According to r2SCAN+D3(BJ), a bismuth-on-selenium substitution (site 4 of 4) in indium gallium selenide InGaSe2 in P3m1, trigonal (1 out of 16) (remark: doubtful: the moment doesn't fit the electron count, so bands are partly filled on this k-mesh) has a total spin magnetic moment of the cell of 0.784 Bohr magnetons and a largest on-site spin moment of 0.266 Bohr magnetons.

According to r2SCAN+rVV10, an aluminum-on-nickel substitution in potassium palladium nickel hydride K2PdNiH6 in P-3m1, trigonal (1 out of 6) (remark: doubtful) has a total spin magnetic moment of the cell of 0.865 Bohr magnetons and a largest on-site spin moment of 0.222 Bohr magnetons.